Y<sub>5</sub>Ni<sub>2</sub>As (I4/mcm) / r²SCAN / bulk modulus B: 69 GPa
V<sub>3</sub>WMo (C2/m) / r²SCAN / volume per atom: 14.2 A^3/atom
SrSm<sub>2</sub>Al<sub>2</sub>O<sub>7</sub> (I4/mmm) / a photovoltaic cell's simulation (drift-diffusion, with HSE06's gap and AMSET on r2SCAN's bands) / optical-to-electrical conversion efficiency under 405 nm laser irradiation: 0.00 %
LiAgGaF<sub>5</sub> (C2/c) / HSE06 / calculated VBM–CBM gap: 4.64 eV